DFT results

We ran LAK on r²SCAN geometries on Zn2SnO4 (P4122) with Mo on 12.5% of the Sn sites (1.5×10²¹ cm⁻³) (periodic array of neutral dopants, at the undoped r2SCAN lattice, no spin-orbit coupling) (remark: not checked against measurements) and found that its average majority-spin Mo d-level energy in the conduction band above the valence-band edge is 2.78 eV, its bottom of the Mo d level in the majority-spin channel of the conduction band, relative to the valence band maximum is 2.74 eV, its top of the Mo d level in the majority-spin channel of the conduction band above the valence band maximum is 2.88 eV, its occupation of the majority-spin Mo d level in the conduction band is 0.0 % and its share on Mo of the majority-spin Mo d level in the conduction band is 75 %.